## Ta$_{3}$NbAsN$_{3}$ in Cm, #8
optB88-vdW results
DOS near E$_{F}$ (about ±0.2 eV): 0.068 states/eV per atom

## MgAg$_{2}$Cu in I4/mmm, #139, under biaxial strain of +1.2% in the (110) plane
LDA (VWN) results
DOS near E$_{F}$ (about ±0.2 eV): 0.298 states/eV per atom
mean Fermi speed: 12.06 10⁵ m/s

## Ag$_{2}$CuIn in I4/mmm, #139, in the Pd$_{2}$CuIn lattice
r²SCAN+rVV10 results
DOS near E$_{F}$ (about ±0.2 eV): 0.239 states/eV per atom
mean Fermi speed: 14.44 10⁵ m/s

## HfIr$_{2}$In in I4/mmm, #139
r²SCAN+SOC results
DOS near E$_{F}$ (about ±0.2 eV): 0.222 states/eV per atom
mean Fermi speed: 8.772 10⁵ m/s

## Zr3S5Te in P3m1, +1.5% uniaxial strain along [11-20]
HSE06+D3(BJ) results
DOS near E$_{F}$ (about ±0.2 eV): 0.150 states/eV per atom
elastic strain energy: 1.928 meV per atom
applied uniaxial stress (σ > 0 for tension): 1.837 GPa

## LaC in I-43m
DFT-r2SCAN results
DOS near E$_{F}$ (about ±0.2 eV): 1.020 states/eV per atom

## Ag$_{2}$Al$_{3}$ in I4/mmm, #139
optB88-vdW results
DOS near E$_{F}$ (about ±0.2 eV): 0.261 states/eV per atom

## CaGeN in P4/nmm, #129, +3% axial strain along [001] at fixed cross-section
HISS results
DOS near E$_{F}$ (about ±0.2 eV): 0.140 states/eV per atom
elastic strain energy: 11.83 meV per atom
applied uniaxial stress (σ > 0 for tension): 7.608 GPa